DFT results

Formula & Symmetry & Theory & Remark & Energy difference ΔE with respect to the P6̄ ordered configuration [meV atom⁻¹] \\
\hline
Zr3PtPdNiAl3 & P-62c & TM & doubtful: it includes the strain energy of another functional's geometry & -1.753 \\
Zr₃IrCoNiAl₃ & P6̄2m, #189 & r2SCAN+rVV10 & doubtful: it includes the strain energy of another functional's geometry & 0.504 \\
Zr₆IrBiSb & P6̄2m, #189 & OFR2 & doubtful: it includes the strain energy of another functional's geometry & 0.674 \\